formula	symmetry	case	theory	result
intermetallic VCo2Ni	R-3m, #166	-	MACE-MPA-0 (machine-learned potential)	ΔHf -0.18 eV per atom
InSb-IV	Cmcm, #63	substitutional iron on the indium site (site 2 of 2), 1 in 12	MACE-MPA-0 (machine-learned potential)	ΔE_sub 1.47 eV
intermetallic Ca3MgPd8	R3m, #160	substitutional cadmium on the calcium site (next to 3 Ca, 1 Mg and 12 Pd), 1 in 12	PBEsol	ΔE_sub 1.37 eV
intermetallic Sr2Pt3Sn	R-3m, #166	substitutional potassium on the strontium site, 1 in 8	HSE03	DOS near EF (about ±0.4 eV) 0.356 states/eV per atom